* the reaction CH3CH2OH* → CH3CH2O* + H* on Ir(111) precovered with 2.9 PF3 per nm², 1.03 nm² cell: harmonic transition-state theory on RPBE//rev-vdW-DF2 lg(k_fwd/s⁻¹) at 200 °C 4.9, lg(k_fwd/s⁻¹) at 300 °C 6.2, lg(k_fwd/s⁻¹) at 400 °C 7.2, base-10 logarithm of the per-site reverse rate constant in s⁻¹ at 300 °C and unit coverages 9.9
* the reaction Rh(EtCp)(chd)* → Rh(chd)* + (EtCp)* on Rh(211) precovered with 7.9 NH per nm², 1.78 nm² cell, chd: 1,3-cyclohexadiene: harmonic transition-state theory on rev-vdW-DF2 (remark: this method missed its lab check on clean surfaces' barriers; only an estimate, as no saddle converged; may be too fast, as any rise to the separated fragments isn't counted) lg(k_fwd/s⁻¹) at 200 °C -4.6, lg(k_fwd/s⁻¹) at 300 °C -1.7, lg(k_fwd/s⁻¹) at 400 °C 0.3, log10 of the reactive uptake coefficient at 300 °C, excluding site blocking by the layer -10.9
* reaction Mo(CH2CHCH2)Cp(CO)2* → Mo(CH2CHCH2)(CO)2* + (Cp)* on Mo(110) precovered with 11.4 O per nm², in-plane cell area 1.75 nm²: harmonic transition-state theory on optB88-vdW//rev-vdW-DF2 (remark: the same calculation in rev-vdW-DF2 missed its lab check on clean surfaces' barriers; the layer rearranges into a higher form than its reference, and a lower one may exist; the layer has a lower arrangement that the search missed; a lower path may have been missed; only an estimate, as no saddle converged; may be too fast, as any rise to the separated fragments isn't counted; DFT didn't follow the whole path) lg(k_fwd/s⁻¹) at 200 °C -16.2, lg(k_fwd/s⁻¹) at 300 °C -10.5, lg(k_fwd/s⁻¹) at 400 °C -6.6
* reaction Ru(PhEt)(chd)* → Ru(PhEt)* + chd* on Ru(10-15) precovered with 5.9 CO per nm², 1.69 nm² cell, PhEt: ethylbenzene, chd: 1,3-cyclohexadiene: harmonic transition-state theory on r2SCAN+rVV10//rev-vdW-DF2 (remark: the same calculation in rev-vdW-DF2 missed its lab check on clean surfaces' barriers; a bond is so stretched that an adsorbate may be little more than its pieces; an adsorbate's ring lies on the surface, and has nearly left its metal; the barrier may be far too high, as the path may not begin at the reactant's lowest pose; the barrier may be far too high, as the top wasn't joined to the reactant; no saddle, as the path falls straight to the products; may be too fast, as any rise to the separated fragments isn't counted) lg(k_fwd/s⁻¹) at 200 °C 4.1, lg(k_fwd/s⁻¹) at 300 °C 5.8, lg(k_fwd/s⁻¹) at 400 °C 6.9